Calculated properties

RPBE//rev-vdW-DF2 run on Ru(dmbd)(CO)3 adsorbed on Ru(0001) precovered with 10.1 H per nm², 1.59 nm² cell, dmbd: 2,3-dimethylbutadiene (remark: the same calculation in rev-vdW-DF2 missed its lab check on clean surfaces; a ligand is bound by another atom than usual; an adsorbed state may be short-lived; the search may have missed a lower arrangement of the layer) finished: change in adsorption energy from the clean surface (positive if weaker) = 0.65 eV
RPBE//rev-vdW-DF2 run on Al(CH3)3 adsorbed on Al/Ni-terminated NiAl(110) precovered with 1.8 (Cp) per nm², 1.64 nm² cell (remark: the same calculation in rev-vdW-DF2 missed its lab check on clean surfaces; the clean surface's cell may differ in width) finished: change in adsorption energy from the clean surface (positive if weaker) = -0.15 eV
optB88-vdW//rev-vdW-DF2 run on EtCp-covered Ir(111) surface (1.2 ligands/nm²) with one H adatom added, A = 1.61 nm² (remark: the same calculation in rev-vdW-DF2 missed its lab check on clean surfaces; the clean surface's cell may differ in width) finished: change in adsorption energy from the clean surface (positive if weaker) = 0.20 eV
optB88-vdW//rev-vdW-DF2 run on HCO adsorbed on Rh(111) precovered with 4.0 CHC per nm², 1.01 nm² cell (remark: the same calculation in rev-vdW-DF2 missed its lab check on clean surfaces; the surface itself rearranges; the layer rearranges into a lower form than its reference; an adsorbed state may be short-lived) finished: change in adsorption energy from the clean surface (positive if weaker) = 0.04 eV
optB88-vdW//rev-vdW-DF2 run on N2H4 adsorbed on Mo(110) precovered with 2.3 (Cp) per nm², 1.75 nm² cell (remark: the same calculation in rev-vdW-DF2 missed its lab check on clean surfaces; the clean surface's cell may differ in width) finished: change in adsorption energy from the clean surface (positive if weaker) = 0.44 eV
r2SCAN+rVV10//rev-vdW-DF2 run on Al(CH3)3 adsorbed on Al-terminated θ-CuAl2(001) precovered with 2.2 dmap per nm², 1.83 nm² cell, dmap: 1-dimethylamino-2-propoxide (remark: the same calculation in rev-vdW-DF2 missed its lab check on clean surfaces; the surface itself rearranges; the clean surface's cell may differ in width; it binds differently on the clean surface) finished: change in adsorption energy from the clean surface (positive if weaker) = -0.15 eV
optB88-vdW//rev-vdW-DF2 run on MoOCl3 on Si-terminated tetragonal MoSi2(112) in the presence of preadsorbed oxygen (12.1 × 10¹⁴ atoms/cm²), A = 1.24 nm² (remark: the same calculation in rev-vdW-DF2 missed its lab check on clean surfaces; the surface itself rearranges; it may split as it lands; an adsorbed state may be short-lived; the layer has a lower arrangement that the search missed; may include a further rebuilding of the surface; it binds differently on the clean surface) finished: change in adsorption energy from the clean surface (positive if weaker) = 2.27 eV